First-principles data

1. Ga4AlN3P2 (#5), (100) surface plane, 15.4 Å film: DFT-HSE06 (remark: doubtful: it includes the strain energy of another functional's geometry) surface energy γ 2.07 J m-2
2. NbWMo3 (I4mm), (100) surface, 7.9 Å film: DFT-HSE06 (remark: doubtful: it includes the strain energy of another functional's geometry) surface energy γ 3.84 J m-2
3. YZr2Ga (Cmcm), (110) surface, 8.3 Å film: r²SCAN+SOC surface energy γ 1.57 J m-2
4. Rh3Ni (#221), (111) surface plane, 10.7 Å film: PET-OMat-S (machine-learned potential) surface energy γ 1.88 J m-2
5. VIr8 (#139), (100) surface plane, 8.1 Å film: r²SCAN+SOC (remark: doubtful: it includes the strain energy of another functional's geometry) surface energy γ 3.20 J m-2
6. Au3Ag7 (#12), (100) surface plane, 14.4 Å film: r²SCAN+SOC (remark: doubtful: it includes the strain energy of another functional's geometry) surface energy γ 1.14 J m-2
7. LiGaSi2O6 clinopyroxene (#15), (001) surface plane, 9.9 Å film: DFT-PBEsol surface energy γ 1.37 J m-2
8. Au3Cu2 (#12), (001) surface plane, 13.4 Å film: DFT-HSE06 (remark: doubtful: it includes the strain energy of another functional's geometry) surface energy γ 1.10 J m-2 [measured: Cu0.4Au0.6 (alloy): mean surface energy 0.91 J/m² (1123 K)]
9. Ca2AgN (#63), (110) surface plane, 10.4 Å film: DFT-PBEsol surface energy γ 1.04 J m-2
10. CoNiCu (#129), (100) surface plane, 6.2 Å film: PET-OMat-S (machine-learned potential) surface energy γ 2.21 J m-2
11. Ca4MgTe5 (#166), (11-20) surface plane, 8.8 Å film: DFT-HSE06 surface energy γ 0.56 J m-2
12. Nb2FePd (#123), (110) surface plane, 6.0 Å film: DFT-r2SCAN surface energy γ 2.19 J m-2
13. Pd3CuZn (#63), (110) surface plane, 7.9 Å film: GAM (remark: doubtful: it includes the strain energy of another functional's geometry) surface energy γ 1.34 J m-2
14. Zr4AuAg (P4/mmm), (101) surface, 12.5 Å film: DFT-HSE06 (remark: doubtful: it includes the strain energy of another functional's geometry) surface energy γ 1.94 J m-2
15. Na3HoCl6 (#14), (010) surface plane, 7.2 Å film: PBEsol+SOC surface energy γ 0.23 J m-2
16. copper(II) tantalate (CuTa2O6) (#2), (001) surface plane, 5.9 Å film: DFT-HSE06 (remark: not the ground state) surface energy γ 1.25 J m-2
17. CoPdNi4 (#156), (11-20) surface plane, 3.8 Å film: EAM (force field) surface energy γ 1.97 J m-2
18. tricopper silicide (Cu3Si) (#221), (311) surface plane, 9.7 Å film: DFT-PBEsol surface energy γ 1.64 J m-2
19. AgAl3 (#59), (010) surface plane, 8.0 Å film: PET-OMAD-S (machine-learned potential) surface energy γ 1.10 J m-2
20. Sr2Nb2O7 (C2/m), (110) surface, 16.9 Å film: SevenNet-0 (machine-learned potential) surface energy γ 0.51 J m-2
21. FeNi2 (#63), (001) surface plane, 3.5 Å film: DFT-r2SCAN surface energy γ 2.54 J m-2
22. gadolinium aluminate perovskite, (100) surface plane, 10.6 Å film: rigid-ion Morse (force field) surface energy γ 1.63 J m-2
23. ZrFeSb (#186), (10-10) surface plane, 11.2 Å film: HISS (remark: doubtful: it includes the strain energy of another functional's geometry) surface energy γ 1.14 J m-2
24. Mg2Ag3In (#164), (11-20) surface plane, 4.7 Å film: r²SCAN+D3(BJ)-ATM surface energy γ 0.95 J m-2
25. HfAu5 (Cmmm), (010) surface, 18.1 Å film: SevenNet-l3i5 (machine-learned potential) surface energy γ 0.75 J m-2
26. Y3PSe2 (#164), (11-20) surface plane, 8.0 Å film: PET-OMat-S (machine-learned potential) surface energy γ 1.01 J m-2
27. ordered Sn0.5Si1.5GeC (#42), (110) surface plane, 7.4 Å film: MACE-MPA-0 (machine-learned potential) surface energy γ 1.21 J m-2
28. Ca3Cu4Ga4 (#217), (100) surface plane, 11.2 Å film: DFT-r2SCAN surface energy γ 1.29 J m-2
29. LaNi2Zn5 (#71), (010) surface plane, 3.6 Å film: DFT-r2SCAN surface energy γ 1.26 J m-2
30. PrRh2Si2 (#139), (100) surface plane, 4.0 Å film: DFT-PBEsol surface energy γ 1.98 J m-2
31. InTaO3 (C2/m), (110) surface, 12.5 Å film: DFT (LDA) (remark: doubtful: it includes the strain energy of another functional's geometry) surface energy γ 0.69 J m-2
32. CaZnAs (#12), (010) surface plane, 12.6 Å film: SG4 (remark: doubtful: it includes the strain energy of another functional's geometry) surface energy γ 0.72 J m-2